LiZn2O3 (No. 15) was studied in DFT-PBE (remark: doubtful), where its density of states within about 0.4 eV of the Fermi level equals 0.584 states/eV per atom.